Calculated properties

The initial uptake of HfCl4 after the inhibitor trimethoxy(propyl)silane (100 Pa; a full layer wherever it stays) on amorphous Si3N4 with 4.3 NH2/nm² and 4.3 NH/nm² vs amorphous SiO2 with 4.1 OH/nm² (precursor at 10 Pa) was studied in transition-state theory on optB88-vdW//r2SCAN+rVV10 (no better than guessing on published processes) (remark: r2SCAN+rVV10 missed its lab check on sticking probabilities; first steps on ideal surfaces, not a film's selectivity; one patch of a glass that a learned potential made; the slab has a lower form; this approach missed its lab check on selectivity; uptake on Si3N4 may be too high), where its log10 of the uptake rate on Si3N4 over that on SiO2 (150 °C) equals 0.0, its log10 of the uptake rate on Si3N4 over that on SiO2 (250 °C) equals 7.7 and its log10 of the uptake rate on Si3N4 over that on SiO2 (350 °C) equals 7.3.